Computed values

formula; space group; functional; HfSb2–HfBi2 mixing energy (P4/nmm endmembers as reference) [meV per atom]
Hf4Bi5Sb3; Fmm2; HSE12s+SOC; 4.560